Interstitial Au in alpha-quartz SiO2 [P3221] (charge 0, spin 1/2, about C1 symmetry, nucleus: O with 2 Si at 1.63 to 1.64 Å and 1 Au at 2.33 Å, 2.33 Å from the atom with the most spin) was studied in PBEsol on HSE06 geometries (remark: this charge is never the stable one), where its isotropic ¹⁷O hyperfine coupling a equals -44.2 MHz, its axial ¹⁷O hyperfine coupling b (A∥ = a + 2b) equals -6.87 MHz, its quadrupole coupling eQVzz/h of ¹⁷O equals -4.95 MHz and its net spin on the atom (in its Voronoi cell) equals 0.051 electrons. C on O's site in HfO2 [Pca21] (charge -1, spin 1/2, on the O site with 4 Hf at a mean 2.18 Å, about C1 symmetry, nucleus: O with 4 Hf at 2.12 to 2.26 Å, 2.53 Å from the atom with the most spin) was studied in r²SCAN on HSE06 geometries (remark: the electron may be partly the host's own; in a test radical the isotropic part was over 25% off the all-electron value), where its isotropic ¹⁷O hyperfine coupling a equals -36.5 MHz and its axial ¹⁷O hyperfine coupling b (A∥ = a + 2b) equals -10.7 MHz.